Calculated properties

According to PET-OMat-S (machine-learned potential), orthorhombic Nb₄Mo₃Ru (space group #47) (under biaxial strain of +1% in the (001) plane) has a strain-induced change in total energy of 3.098 meV/atom and a mean in-plane stress σ_∥ (positive = tensile) of 2.921 GPa.
At the r2SCAN+SOC level, HfScIr2 (space group P42/mmc) (+3.6% uniaxial strain along [100]) shows a strain-induced change in total energy of -5.329 meV/atom and a σ (uniaxial, tension positive) of 1.806 GPa.
According to SevenNet-0 (machine-learned potential), ilmenite-type CaSnO₃ ([11̄00]–[112̄0] shear strain: +1.5%) has a strain-induced change in total energy of 0.525 meV/atom and a shear stress component of 0.808 GPa.
At the mBEEF level, rhombohedral In₄AlP₄Sb (space group #160) (ε_[0001] = -1%, uniaxial) shows a strain-induced change in total energy of 1.478 meV/atom and a σ (uniaxial, tension positive) of -0.979 GPa.
At the SevenNet-l3i5 (machine-learned potential) level, TaNbSn4 (space group I422) (+4.5% biaxial strain in the (110) plane, other dimensions held) shows a strain-induced change in total energy of 45.54 meV/atom and a mean in-plane stress σ_∥ (positive = tensile) of 5.138 GPa.
At the PBEsol level, trigonal Fe₂Mn₃Pt (space group #164) ((0001) biaxial strain, ε_∥ = -3.6%, ε_⊥ = 0) (remark: doubtful) shows a strain-induced change in total energy of 61.28 meV/atom.
According to Stillinger-Weber (force field), monoclinic ordered ZnSe₀.₂Te₀.₈ (space group #8) (uniaxially strained by +3% along [001], zero transverse strain) has a strain-induced change in total energy of 7.598 meV/atom and a σ (uniaxial, tension positive) of 2.937 GPa.
According to SevenNet-l3i5 (machine-learned potential), monoclinic Ni₃Si₄ (space group #12) (under biaxial strain of +1.2% in the (010) plane) has a strain-induced change in total energy of 1.738 meV/atom and a mean in-plane stress σ_∥ (positive = tensile) of 1.788 GPa.
At the PBEsol level, monoclinic Na₂AuGaF₆ (space group #12) (under biaxial strain of +1% in the (100) plane) shows a strain-induced change in total energy of 0.109 meV/atom and a mean in-plane stress σ_∥ (positive = tensile) of 0.453 GPa.
According to PET-OMAD-S (machine-learned potential), tetragonal Sc₂ZrPd (space group #123) (under biaxial strain of -0.5% in the (001) plane) has a strain-induced change in total energy of 0.149 meV/atom and a mean in-plane stress σ_∥ (positive = tensile) of -0.214 GPa.
At the PET-OMat-S (machine-learned potential) level, tetragonal Mn₂Co₄AlGe (space group #123) (ε_[001] = +3%, uniaxial) shows a strain-induced change in total energy of 5.479 meV/atom and a σ (uniaxial, tension positive) of 4.915 GPa.
At the PET-OMat-S (machine-learned potential) level, U2RuGa8 (space group P4/mmm) (+2.4% uniaxial strain along [001], other dimensions held) (remark: not the ground state) shows a strain-induced change in total energy of 4.956 meV/atom and a σ (uniaxial, tension positive) of 3.347 GPa.